{"formula": "Si-site C complexed with H in the vicinity of the interface between SiO2 and basal-plane 4H-SiC", "case": "at a depth of 0.8 Å in 4H-SiC, measured from interface 1 between its Si face (0001) and SiO2", "xc": "HISS", "remark": "one site in one model; the passivant doesn't stay bonded at the defect; not checked against measurements", "E_bind of H (isolated-atom reference, positive = stable against loss of the atom), same charge 0 with and without the atom [eV]": 2.72, "H binding energy relative to the gas-phase atom (positive when bound, E_F midway between the VBM and CBM of 4H-SiC) [eV]": 2.72}
{"formula": "fcc Rh(111)/Rh(111) interface with 12.4 × 10¹⁴ C atoms/cm² between the two sides", "case": "bottom-up stacking order, aligned close-packed rows, the two electrodes twinned with respect to each other", "xc": "PBEsol", "remark": "the same calculation in r2SCAN missed its lab check; an idealized interface; a lower structure may exist", "work of separation for the easiest cleavage plane [J/m^2]": 4.07}
{"formula": "isolated neutral O–Pt atom pair", "case": "lowest-energy spin-unrestricted solution found", "xc": "scalar-relativistic r2SCAN", "N↑ − N↓ at 1.1 Å separation": 2, "N↑ − N↓ at 1.2 Å separation": 2, "N↑ − N↓ at 1.3 Å separation": 2, "N↑ − N↓ at 1.4 Å separation": 2, "N↑ − N↓ at 1.5 Å separation": 2}
{"formula": "rock-salt MgO with 2 Be for Mg in 16 formula units", "case": "one quasi-random cell, (001) film clamped to the lattice of VN, space group P1", "xc": "PBEsol", "remark": "not checked against measurements", "ΔE_strain relative to the unstrained structure [meV per formula unit]": 24.6, "mean in-plane stress σ_∥ (tension positive) [GPa]": -8.2, "ε_biaxial (positive in tension) [%]": -2.75}